Calculated properties

We ran r2SCAN shifted to the HSE06 gap on Rb3CuCd2F9 in C2/m, No. 12 and found that its refractive index at long wavelengths is 1.49, its electronic permittivity is 2.22, its refractive index at 589 nm is 1.50, its birefringence at long wavelengths is 0.012, its birefringence at 589 nm is 0.013 and its Abbe number is 78.
When Ca4BiAsI2 in P2/m, No. 10 is calculated with r2SCAN+rVV10 shifted to the HSE06 gap, the refractive index at long wavelengths is 2.51, the electronic permittivity is 6.32, the refractive index at 589 nm is 2.92, the birefringence at long wavelengths is 0.051, the birefringence at 589 nm is 0.188 and the onset of direct absorption at 1 per μm is 1.94 eV.
We ran r2SCAN+U shifted to the HSE06 gap on cobalt dititanate (CoTi2O5) in C2/c, No. 15 and found that its refractive index at long wavelengths is 2.30, its electronic permittivity is 5.27, its refractive index at 589 nm is 2.40, its birefringence at long wavelengths is 0.073, its birefringence at 589 nm is 0.083 and its Abbe number is 16.
When Cs2NaLuAs2 in Ibam, No. 72 is calculated with r2SCAN+rVV10 shifted to the HSE06 gap, the refractive index at long wavelengths is 2.43, the electronic permittivity is 5.92, the refractive index at 589 nm is 2.77, the birefringence at long wavelengths is 0.137, the birefringence at 589 nm is 0.299 and the onset of direct absorption at 1 per μm is 2.34 eV.
We ran r2SCAN shifted to the HSE06 gap on LiRaH3 in Pm-3m and found that its refractive index at long wavelengths is 2.04, its electronic permittivity is 4.16, its refractive index at 589 nm is 2.12, its Abbe number is 19, its onset of direct absorption at 1 per μm is 4.21 eV and its computed onset above band gap is 0.83 eV.
We ran r2SCAN shifted to the HSE06 gap on caesium carbonate (Cs2CO3) in P21/c, No. 14 and found that its refractive index at long wavelengths is 1.61, its electronic permittivity is 2.59, its refractive index at 589 nm is 1.62, its birefringence at long wavelengths is 0.058, its birefringence at 589 nm is 0.062 and its Abbe number is 59.
We ran r2SCAN shifted to the HSE06 gap on KBrO4 in Pnma and found that its refractive index at long wavelengths is 1.64, its electronic permittivity is 2.69, its refractive index at 589 nm is 1.66, its birefringence at long wavelengths is 0.014, its birefringence at 589 nm is 0.014 and its Abbe number is 52.
When Na4HgI4 in I4/m, No. 87 is calculated with r2SCAN shifted to the HSE06 gap + SOC, the refractive index at long wavelengths is 1.86, the electronic permittivity is 3.47, the refractive index at 589 nm is 1.93, the birefringence at long wavelengths is 0.014, the birefringence at 589 nm is 0.021 and the Abbe number is 18.
When AgSbCl6 in C2/m, No. 12 is calculated with r2SCAN+rVV10 shifted to the HSE06 gap, the refractive index at long wavelengths is 2.04, the electronic permittivity is 4.15, the refractive index at 589 nm is 2.19, the birefringence at long wavelengths is 0.302, the birefringence at 589 nm is 0.498 and the onset of direct absorption at 1 per μm is 3.08 eV.
We ran r2SCAN+rVV10 shifted to the HSE06 gap on PdSeS in P212121 and found that its refractive index at long wavelengths is 3.42, its electronic permittivity is 11.7, its refractive index at 589 nm is 4.53, its birefringence at long wavelengths is 0.903, its birefringence at 589 nm is 1.621 and its onset of direct absorption at 1 per μm is 1.65 eV.
When BaMgSbF in P4/nmm is calculated with r2SCAN+rVV10 shifted to the HSE06 gap, the refractive index at long wavelengths is 2.62, the electronic permittivity is 6.86, the refractive index at 589 nm is 2.94, the birefringence at long wavelengths is 0.102, the birefringence at 589 nm is 0.177 and the onset of direct absorption at 1 per μm is 2.74 eV.
We ran r2SCAN shifted to the HSE06 gap on Li3Y3MnS8 in R-3m, No. 166 and found that its refractive index at long wavelengths is 2.56, its electronic permittivity is 6.57, its refractive index at 589 nm is 2.68, its birefringence at long wavelengths is 0.170, its birefringence at 589 nm is 0.358 and its onset of direct absorption at 1 per μm is 1.61 eV.